Computed values

According to r²SCAN+rVV10, a (1 2 0) slab of wurtzite-derived Zn3MoN4 has a surface energy per unit area of 1.3 J/m^2.

According to r²SCAN+rVV10, a (11-22) slab of hexagonal Cr1 Ge1 Nb1 in P-62m has a surface energy per unit area of 2.4 J/m^2.